Formula; Symmetry; Case; Method; Result
InGaSe3; No. 12; -; HSE03; electron effective mass m* 0.16 m0
CrB-type ZrSi; -; gold-on-silicon substitution, 1 out of 12; r²SCAN; "cell parameter a 3.791 angstrom; unit-cell parameter b 10.01 angstrom; cell length c 3.785 angstrom; mean dopant–neighbour distance over the 9 closest atoms 2.780 angstrom; volumetric strain based on volume per atom 1.922 %"
Zr2TiZn3; No. 123; (101) face, d_slab = 9.2 Å; PBEsol; density of states within about 0.2 eV of the Fermi energy 1.070 states/eV per atom
Zr2AuAl2; P4/mbm; -; PET-OMat-S (machine-learned potential); ΔE_f -0.6 eV/atom
BaNiF4; No. 36; (010) face, d_slab = 7.2 Å; PET-OMat-S (machine-learned potential); surface energy σ 0.3 J m-2
RbAlSe2; No. 15; -; PBEsol; low-frequency dielectric constant 9
VNi3; No. 59; (001) face, d_slab = 8.7 Å; r²SCAN; surface energy σ 2.5 J m-2
Np2TaRh9; No. 164; -; LDA; ΔE_f -0.4 eV/atom
Ba4NiO6; No. 167; neutral nickel interstitial, 44 atoms per supercell; HSE06; maximum change in position of a host atom 1.389 angstrom
MgCN2; -; (11-20) film, about 8 Å thick; r²SCAN; valence band maximum below the vacuum level 5.5 eV
BaLaSi2; Cmcm; -; r²SCAN; atomic volume 29 Å³/atom
Hf2ZrCo4Si4; No. 71; -; HSE06; density of states within about 0.4 eV of the Fermi energy 0.412 states/eV per atom
TiMn2Sb; No. 225; -; BEEF-vdW; calculated energy gap 0.0 eV
ZrNi8Zn3; No. 156; -; PBEsol; density of states within about 0.4 eV of the Fermi energy 1.000 states/eV per atom
CoAgCu; C2/m; (110) surface, 10.1 Å film; PBEsol; work function 4.2 eV
BaAg2SnS2Se2; No. 5; (100) face, d_slab = 4.1 Å; r²SCAN; surface energy σ 0.3 J m-2